Computed values

Calculations on the (010) surface of Ba2SrTaO6 (space group C2/m) (12.1 Å film) with HSE06 yield a work function Φ of 5.83 eV.